Calculated properties

saddle point for gas-phase formation of GeCl<sub>3</sub>SiHCl<sub>2</sub> from GeCl<sub>4</sub> and SiHCl by insertion, singlet path; ωB97X-D3(BJ); distance between the Ge and Cl atoms of the bond being broken 2.20 Å; Mayer bond order of the breaking Ge–Cl bond 0.82; incipient Ge–Si bond distance 2.83 Å; Mayer bond order (MBO) of the Ge–Si bond being formed 0.39; incipient Si–Cl bond distance 2.58 Å; Mayer bond order (MBO) of the Si–Cl bond being formed 0.41